AsGa, (110) facet, d_slab = 16.1 Å | PBEsol | ionisation energy 4.9 eV [expt.: ionisation energy 5.56 eV ((110) face)]